Simulation summary

When Al₆BAs₇ in #160 (+2.25% equibiaxial strain in (0001)) is calculated with DFT-HSE06, the calculated min. direct gap is 0.903 eV, the strain energy per atom is 11.56 meV/atom and the mean in-plane stress σ_∥ (positive = tensile) is 3.647 GPa.